Crystal  Space group  Theory  Calculated bandgap [eV]
C2H7O2N3  P-1, No. 2  HSE06  5.05
Na2CdRh2O6  C2/m  HSE06  0.79